Simulation summary

crystal	space group	system	theory	result
CdPtF6	R-3	-	r2SCAN	mean on site force constant (Cd) 154 N/m; mean on site force constant (Pt) 850 N/m; mean on site force constant (F) 157 N/m
ZnSnAsP	Cc	electrons as charge carriers	HSE06 + SOC	Seebeck coefficient at 300 K (doping 1e+18 per cm³) -181 μV/K; Seebeck coefficient at 300 K (doping 1e+19 per cm³) -57 μV/K; Seebeck coefficient at 300 K (doping 1e+20 per cm³) -75 μV/K